DFT results

When Co2Pd5Ni5 in C2/m is calculated with PBEsol, the calculated band gap is 0.00 eV.